At the HSE level, MgLi2SiTe4 (Pmn21) shows a theoretical energy gap of 2.3 eV.